Calculated properties

formula & system & method & Si-Cl bond length in the transition state (breaking bond) [Å] & absolute value of the transition-state imaginary frequency, frozen slab [cm-1] & net Bader charge on the adsorbate in the activated complex [e] & ZPE difference between transition state and initial state [eV] \\
\hline
the reaction SiH3Cl* → SiH3* + Cl* on Ni/Si-terminated NiSi(111) precovered with 2.6 PF3 per nm² & 1.16 nm² cell & rev-vdW-DF2 & 2.29 & 201 & -0.16 & -0.03 \\